Calculations on the (110) surface of D1a Ni4W (slab thickness = 12.0 Å) with revPBE (remark: doubtful: it includes the strain energy of another functional's geometry) yield a surface energy of 2.40 J/m².
With DFT (LDA), we obtain for the (11-20) surface of AuGe2SbTe5 in P3m1, no. 156 (slab thickness = 8.5 Å) (remark: doubtful: it includes the strain energy of another functional's geometry) a surface energy of 0.50 J/m².